First-principles data

a-SiO$_{2}$ (4.1 OH/nm²), reaction [C2F3O2]* + Ru(tmm)(CO)3 → [C2F3O2]Ru(tmm)(CO)2* + CO (Ru(tmm)(CO)3 = tricarbonyl(trimethylenemethane)ruthenium) at a full inhibitor layer of CF3COOH (bound by CF3COOH + OH* → C2O2F3* + H2O; 3.4 per nm²), 1.45 nm² cell, gas at 10 Pa by transition-state theory on ωB97M-V//r2SCAN+rVV10 (remark: not checked against measurements; one patch of a glass that a learned potential made; the slab has a lower form; with estimated vibrations) → Arrhenius activation energy of desorption of the gaseous product (250 °C) 0.32 eV, log10 of the rate constant of desorption of the gaseous product in s⁻¹ (250 °C) 12.1